compound	symmetry	system	functional	remark	result
Pt2AgGa	P4/mmm	Si substituting for Ga, 1 in 8	HSE	-	density of states within about 0.4 eV of the Fermi level 0.205 states/eV per atom
FrCu3S2	P-3m1	neutral S interstitial, 36-atom cell, from the pure elements	PET-MAD-S 1.6+D3(BJ) (machine-learned potential)	doubtful: it relaxed to a cell whose proportions differ from the given one's by over 8%	formation energy 0.17 eV